DFT results

Calculations on an O atom (bonded to 4 In at 2.10 to 2.26 Å) in In-Zn-O in the amorphous phase (In:Zn at. ratio 5:1) (undefected host, quenched structure no. 2) with HSE06 on r²SCAN geometries (remark: such values missed their lab check; a learned potential made the glass; the sign means little, as η is near 1) yield a ¹⁷O NMR quadrupolar coupling parameter C_Q of 2.20 MHz.
Calculations on an O atom (bonded to 1 Ga and 2 Zn; 3.25 Å from the defect) at an O vacancy (charge +2; the missing O was bonded to 1 In, 1 Ga and 1 Zn; nearest metals In at 2.2 Å, Ga at 2.4 Å, Zn at 2.7 Å, Zn at 2.8 Å and In at 3.2 Å) in amorphous InGaZnO₄ (a-InGaZnO₄) with HSE06 on r²SCAN geometries (remark: such values missed their lab check; a learned potential made the glass) yield a ¹⁷O NMR quadrupolar coupling parameter C_Q of 4.54 MHz.
Calculations on an O atom (bonded to 4 In; 2.77 Å from the defect) at an O vacancy (charge 0; the missing O was bonded to 3 In; nearest metals In at 1.7 Å, In at 2.0 Å, In at 2.1 Å, In at 3.7 Å and In at 3.7 Å) in In-Ga-O in the amorphous phase (In:Ga at. ratio 3:1) with r2SCAN meta-GGA (remark: such values missed their lab check; a learned potential made the glass; the structure isn't a minimum in HSE06; it may ionize in a larger cell) yield a ¹⁷O NMR quadrupolar coupling parameter C_Q of -2.80 MHz and an EFG asymmetry parameter η of 0.40.
With r2SCAN meta-GGA, we obtain for an O atom (bonded to 1 In, 1 Ga and 2 Zn at 1.88 to 2.37 Å) in amorphous 2:1:1 indium-gallium-zinc oxide (undefected host, quenched structure no. 6) (remark: such values missed their lab check; a learned potential made the glass) a ¹⁷O NMR quadrupolar coupling parameter C_Q of 2.73 MHz and an EFG asymmetry parameter η of 0.44.
With r2SCAN meta-GGA, we obtain for an O atom (bonded to 1 Ga and 2 Zn; 3.53 Å from the defect) at interstitial H (charge -1; as H on metal; nearest metals Zn at 1.6 Å, Zn at 1.8 Å, Zn at 2.6 Å, Ga at 2.9 Å and Zn at 3.2 Å) in Ga-Zn-O in the amorphous phase (Ga:Zn at. ratio 1:5) (remark: such values missed their lab check; a learned potential made the glass; usually not the lowest form at this charge) a ¹⁷O NMR quadrupolar coupling parameter C_Q of 4.88 MHz and an EFG asymmetry parameter η of 0.73.
With r2SCAN meta-GGA, we obtain for an O atom (bonded to 2 In and 2 Zn at 2.09 to 2.17 Å) in amorphous In-Zn oxide (In:Zn = 1:3) (defect-free, quenched sample 1) (remark: such values missed their lab check; a learned potential made the glass) a ¹⁷O NMR quadrupolar coupling parameter C_Q of 4.26 MHz and an EFG asymmetry parameter η of 0.34.
Calculations on an O atom (bonded to 4 Ga; to 3 Ga without the defect; 3.70 Å from the defect) at an O vacancy holding one H (charge +1; as H on metal; the missing O was bonded to 3 Ga; nearest metals Ga at 1.7 Å, Ga at 1.8 Å, Ga at 2.2 Å, Ga at 3.5 Å and Ga at 3.5 Å) in Ga-Zn-O in the amorphous phase (Ga:Zn at. ratio 5:1) with LAK on r²SCAN geometries (remark: such values missed their lab check; a learned potential made the glass) yield a ¹⁷O NMR quadrupolar coupling parameter C_Q of 3.12 MHz.
Calculations on an O atom (bonded to 2 In and 1 Zn; 3.06 Å from the defect) at interstitial H (charge -1; as a hydroxyl; nearest metals Ga at 2.5 Å, In at 2.8 Å, Zn at 2.8 Å, Zn at 3.2 Å and Ga at 3.3 Å) in amorphous 3:1:2 indium-gallium-zinc oxide with HSE06 on r²SCAN geometries (remark: such values missed their lab check; a learned potential made the glass; it may ionize in a larger cell; metals trap two of the electrons, and in HSE06 such forms are almost never as stable as charge +1) yield a ¹⁷O NMR quadrupolar coupling parameter C_Q of -5.31 MHz.
With r2SCAN meta-GGA, we obtain for an O atom (bonded to 3 Ga; 3.72 Å from the defect) at interstitial H (charge -1; as a hydroxyl; nearest metals Ga at 2.4 Å, Ga at 2.4 Å, Ga at 2.8 Å, Ga at 3.2 Å and Ga at 3.4 Å) in amorphous Ga₂O₃ (a-Ga₂O₃) (remark: such values missed their lab check; a learned potential made the glass; metals trap two of the electrons, and in HSE06 such forms are almost never as stable as charge +1; includes a lasting rearrangement of the glass; the sign means little, as η is near 1) a ¹⁷O NMR quadrupolar coupling parameter C_Q of 2.87 MHz and an EFG asymmetry parameter η of 0.95.
Calculations on an O atom (bonded to 1 In and 3 Zn; 3.15 Å from the defect) at an O vacancy (charge 0; the missing O was bonded to 1 Ga and 3 Zn; nearest metals Ga at 1.4 Å, Zn at 1.7 Å, Zn at 2.0 Å, Zn at 2.2 Å and In at 2.9 Å) in amorphous 1:1:2 indium-gallium-zinc oxide with LAK on r²SCAN geometries (remark: such values missed their lab check; a learned potential made the glass) yield a ¹⁷O NMR quadrupolar coupling parameter C_Q of 1.96 MHz.
With LAK on r²SCAN geometries, we obtain for an O atom (bonded to 2 In and 1 Zn; to 2 In, 1 Ga and 1 Zn without the defect; 3.93 Å from the defect) at an O vacancy holding one H (charge -1; as H on metal; the missing O was bonded to 3 Ga; nearest metals Ga at 1.8 Å, Ga at 2.0 Å, Ga at 2.3 Å, In at 2.8 Å and Ga at 2.9 Å) in amorphous 1:4:1 indium-gallium-zinc oxide (remark: such values missed their lab check; a learned potential made the glass; metals trap two of the electrons, and in HSE06 such forms are almost never as stable as charge +1; includes a lasting rearrangement of the glass) a ¹⁷O NMR quadrupolar coupling parameter C_Q of 4.65 MHz.
With HSE06 on r²SCAN geometries, we obtain for an O atom (bonded to 1 In and 2 Ga; 3.92 Å from the defect) at an O vacancy holding one H (charge -1; as H on metal; the missing O was bonded to 2 In and 1 Zn; nearest metals In at 1.6 Å, In at 2.1 Å, In at 2.2 Å, Zn at 2.6 Å and Zn at 3.1 Å) in amorphous 3:1:1 indium-gallium-zinc oxide (remark: such values missed their lab check; a learned potential made the glass; it may ionize in a larger cell; metals trap two of the electrons, and in HSE06 such forms are almost never as stable as charge +1) a ¹⁷O NMR quadrupolar coupling parameter C_Q of 3.41 MHz.
Calculations on an O atom (bonded to 3 In and 1 Zn; 3.29 Å from the defect) at interstitial H (charge +1; as a hydroxyl; nearest metals In at 2.6 Å, In at 2.6 Å, Ga at 2.7 Å, In at 3.1 Å and Zn at 3.2 Å) in amorphous In-Ga-Zn oxide (In:Ga:Zn = 10:1:1) with r2SCAN meta-GGA (remark: such values missed their lab check; a learned potential made the glass; the sign means little, as η is near 1) yield a ¹⁷O NMR quadrupolar coupling parameter C_Q of 1.93 MHz and an EFG asymmetry parameter η of 0.91.
With LAK on r²SCAN geometries, we obtain for an O atom (bonded to 1 In, 1 Ga and 1 Zn at 1.81 to 2.01 Å) in amorphous 4:2:3 indium-gallium-zinc oxide (undefected host, quenched structure no. 1) (remark: such values missed their lab check; a learned potential made the glass) a ¹⁷O NMR quadrupolar coupling parameter C_Q of 5.33 MHz.
With LAK on r²SCAN geometries, we obtain for an O atom (neighbours Ga at 1.85 Å (which has 4 O), In at 2.16 Å (6 O), In at 2.16 Å (5 O); 2.09 Å from the defect) at an O vacancy (charge +2; the missing O was bonded to 2 In and 1 Ga; nearest metals In at 2.1 Å, In at 2.2 Å, Ga at 2.2 Å, In at 3.2 Å and In at 3.9 Å) in amorphous 4:1:1 indium-gallium-zinc oxide (remark: such values missed their lab check; a learned potential made the glass) a ¹⁷O NMR quadrupolar coupling parameter C_Q of 4.16 MHz and an EFG asymmetry parameter η of 0.41.
Calculations on an O atom (bonded to 4 In; 3.31 Å from the defect) at an O vacancy holding two H (charge 0; as two H on metals; the missing O was bonded to 1 In and 3 Zn; nearest metals Zn at 1.9 Å, Zn at 1.9 Å, In at 2.1 Å, Zn at 2.2 Å and In at 3.6 Å) in amorphous 5:1:6 indium-gallium-zinc oxide with HSE06 on r²SCAN geometries (remark: such values missed their lab check; a learned potential made the glass) yield a ¹⁷O NMR quadrupolar coupling parameter C_Q of 2.24 MHz.
With r2SCAN meta-GGA, we obtain for an O atom (bonded to 3 In and 1 Zn; 3.24 Å from the defect) at an O vacancy holding one H (charge +1; as H on metal; the missing O was bonded to 3 In and 1 Zn; nearest metals Zn at 1.8 Å, In at 2.1 Å, In at 2.3 Å, In at 2.6 Å and In at 3.4 Å) in In-Zn-O in the amorphous phase (In:Zn at. ratio 2:1) (remark: such values missed their lab check; a learned potential made the glass) a ¹⁷O NMR quadrupolar coupling parameter C_Q of 3.28 MHz and an EFG asymmetry parameter η of 0.74.
With r2SCAN meta-GGA, we obtain for an O atom (bonded to 3 Ga at 1.84 to 1.95 Å) (the lower in coupling of 2 such) in amorphous In-Ga oxide (In:Ga = 1:5) (defect-free, quenched sample 2) (remark: such values missed their lab check; a learned potential made the glass) a ¹⁷O NMR quadrupolar coupling parameter C_Q of 4.84 MHz and an EFG asymmetry parameter η of 0.59.
Calculations on an O atom (bonded to 1 In, 1 Ga and 2 Zn; 2.82 Å from the defect) at an O vacancy (charge +2; the missing O was bonded to 2 In and 1 Zn; nearest metals In at 2.3 Å, In at 2.4 Å, Zn at 2.8 Å, In at 2.8 Å and In at 3.1 Å) in amorphous 2:1:2 indium-gallium-zinc oxide with r2SCAN meta-GGA (remark: such values missed their lab check; a learned potential made the glass) yield a ¹⁷O NMR quadrupolar coupling parameter C_Q of 2.41 MHz and an EFG asymmetry parameter η of 0.75.
Calculations on an O atom (bonded to 2 In, 1 Ga and 1 Zn; 2.69 Å from the defect) at interstitial H (charge -1; as H on metal; nearest metals Zn at 1.6 Å, Ga at 1.9 Å, Zn at 2.3 Å, Ga at 2.8 Å and Ga at 3.0 Å) in amorphous 2:3:1 indium-gallium-zinc oxide with LAK on r²SCAN geometries (remark: such values missed their lab check; a learned potential made the glass; usually not the lowest form at this charge) yield a ¹⁷O NMR quadrupolar coupling parameter C_Q of 2.57 MHz.
Calculations on an O atom (bonded to 3 In at 2.08 to 2.20 Å) (the higher in coupling of 2 such) in amorphous In2O3 (defect-free, quenched sample 1) with r²SCAN with semicore states (remark: such values missed their lab check; a learned potential made the glass) yield a ¹⁷O NMR quadrupolar coupling parameter C_Q of 3.46 MHz.
Calculations on an O atom (bonded to 1 In, 1 Ga and 2 Zn at 1.90 to 2.19 Å) in amorphous 1:2:1 indium-gallium-zinc oxide (undefected host, quenched structure no. 3) with HSE06 on r²SCAN geometries (remark: such values missed their lab check; a learned potential made the glass) yield a ¹⁷O NMR quadrupolar coupling parameter C_Q of -2.25 MHz.
Calculations on an O atom (bonded to 3 In and 1 Ga; 3.21 Å from the defect) at an O vacancy (charge +2; the missing O was bonded to 2 In and 1 Ga; nearest metals In at 2.0 Å, In at 2.4 Å, Ga at 2.6 Å, Ga at 3.0 Å and Ga at 3.4 Å) in amorphous 3:2:1 indium-gallium-zinc oxide with r2SCAN meta-GGA (remark: such values missed their lab check; a learned potential made the glass) yield a ¹⁷O NMR quadrupolar coupling parameter C_Q of 2.98 MHz and an EFG asymmetry parameter η of 0.39.
With HSE06 on r²SCAN geometries, we obtain for an O atom (bonded to 2 Ga and 1 Zn; 3.97 Å from the defect) at interstitial H (charge -1; as H on metal; nearest metals Zn at 1.7 Å, Zn at 1.7 Å, Ga at 2.8 Å, Ga at 3.0 Å and Ga at 3.4 Å) in amorphous 1:3:2 indium-gallium-zinc oxide (remark: such values missed their lab check; a learned potential made the glass; usually not the lowest form at this charge) a ¹⁷O NMR quadrupolar coupling parameter C_Q of 5.35 MHz.